DFT results

crystal & space group & case & theory & remark & density of states N(E) averaged over approximately EF ± 0.4 eV [states/eV per atom] \\
\hline
NbW3S7Se & No. 8 & - & vdW-DF-C09 & - & 0.285 \\
NbW5Mo2 & No. 139 & neutral W vacancy (next to 8 W), 32-atom host supercell & r2SCAN+SOC & - & 0.477 \\
Sc3MnS6 & R3 & Hf substituting for Sc (site 1 of 3), 1 in 9 & DFT-HSE06 & doubtful: the average over energy may be far from the value at the Fermi level itself, and can even change the other way & 0.198 \\
VW3Cr4 & P4/mmm & Fe substituting for V, 1 in 4 & DFT-r2SCAN & doubtful: the cells may be in different spin or electronic states, so their differences needn't come from the stated change & 0.417 \\